Simulation summary

At the hybrid DFT (HSE06) level, Mo2RhNi in I4/mmm, #139 (remark: doubtful: it includes the strain energy of another functional's geometry) shows a formation enthalpy of -0.01 eV atom⁻¹.

At the DFT (r2SCAN) level, the (001) Ga4SiO8 surface in C2/m, #12 (7.5 Å film) shows a surface energy σ of 1.46 J/m².